r2SCAN+rVV10//rev-vdW-DF2 run on elementary step CHCC* + * → CH* + C2* on Si-terminated NiSi2(111) (remark: not checked against measurements) finished: reaction energy E_rxn, non-interacting separate adsorbates = 1.09 eV
HSE06-D3(BJ)//r2SCAN+rVV10 with a CCSD(T) cluster correction run on α-cristobalite SiO2 cut along the (101) plane and hydroxylated to 4.9 Q³ Si–OH groups per nm², etch step (*CH2)(*O)2SiF + HF(g) + NH3(g) → (*CH2)(*O)SiF2 + *OH + NH3(g) (HF breaking the Si-O back bond, with NH3 as the proton's relay; CH2 in place of one of the site's O neighbours), computational cell spanning 1.63 nm² in the surface plane (remark: not checked against measurements) finished: ΔE (separated reactants → separated products) = 0.28 eV, reaction energy before product desorption (relative to isolated reactants) = -0.27 eV
transition-state theory on rev-vdW-DF2//r2SCAN+rVV10 run on clean Mo(110), reaction MoO2Cl2 → MoO2Cl* + Cl* at a full inhibitor layer of 2,2,6,6-tetramethyl-3,5-heptanedione (enol) (bound by Hthd → C11H19O2* + ½ H2; 1.3 per nm²), 1.54 nm² supercell, gas pressure 10 Pa (remark: not checked against measurements; an upper limit; with estimated vibrations) finished: log₁₀ of the net reaction rate per surface site (s⁻¹) at 250 °C, side reactions ignored = 4.2, log₁₀ of the net reaction rate per surface site (s⁻¹) at 400 °C, side reactions ignored = 4.2, log₁₀ of the net reaction rate per surface site (s⁻¹) at 550 °C, side reactions ignored = 4.1
r2SCAN run on H impurity at the (11-23) symmetric tilt boundary with [1-100] tilt axis in hexagonal close-packed Ru, X_Ru substitutional at the GB, distance to GB plane 0.7 Å, one X atom per 0.83 nm² (remark: this method missed its lab check; the solute relaxes over 1 Å off that site) finished: energy of the segregated solute minus that of the solute on an interstitial site in bulk Ru = 1.03 eV
HSE06-D3(BJ)//r2SCAN+rVV10 run on otherwise clean Si(001)-2×1, with one P atom in the nearest like top site that isn't bonded to the site, reaction H* + H* → H2(g) (recombinative desorption) at neighbouring atoms of two dimers in one row (Si-H and Si-H), 2.36 nm² cell (remark: not checked against measurements; a bare dimer is flat rather than buckled in some state) finished: energy change of reaction, final state = separated products = 1.94 eV, E_rxn, adsorbed final state, no desorption = 2.10 eV
B2GP-PLYP-D3(BJ)//ωB97X-D3(BJ) run on gas-phase dissociative ionization e⁻ + SiF4(thf) → SiF4 + THF⁺ + 2 e⁻, thf: tetrahydrofuran (remark: not checked against measurements) finished: thermochemical reaction threshold ΔE(0 K) = 9.55 eV
PBEsol run on Si(001)-(2×1) surface terminated with hydrogen except at the reaction site, band of the Si-H stretch of SiH2 bonded to C and Ge (2 modes per cell) at the reacting site after the step SiH3CH3(g) → SiH2CH3* + H* (at the two atoms of one dimer (bare Ge and bare Ge)), cell covering 2.4 square nanometres (remark: the product may have lower forms) finished: ω_harm (intensity-weighted mean) = 2122 cm^-1
PBEsol ΔSCF on r2SCAN+rVV10 geometries run on bare C54-phase TiSi2(001), C atom (bonded to 3 H and C; one of 2 alike) of intact adsorbed ZnEt2, coverage 0.64 × 10¹⁴ cm⁻² (remark: its lab check passed, but had no case like this; the thin slab distorts; the surface is metastable, as it has a lower form) finished: C 1s core-electron binding energy (CEBE) from EF on a scale anchored to one measured line = 284.93 eV